First-principles data

Ca₂TiSiO₆ (Fm3̄m), under biaxial strain of +3% in the (001) plane | GGA-PBEsol | strain energy per atom: 21.40 meV/atom | avg. in-plane stress (+ = tension): 10.69 GPa
GaAlAsSb (R3m), -1% biaxial strain in the (10-10) plane | GGA-PBEsol | strain energy per atom: 2.139 meV/atom | avg. in-plane stress (+ = tension): -1.275 GPa
Nb4AsP3 (C2), +2% uniaxial strain along [010] | GGA-PBEsol | strain energy per atom: 3.778 meV/atom | uniaxial stress σ (positive in tension): 3.842 GPa
wurtzite CdTe (P63mc), -3% biaxial strain in the (0001) plane, other dimensions held | Stillinger-Weber (force field) | strain energy per atom: 13.73 meV/atom | avg. in-plane stress (+ = tension): -2.248 GPa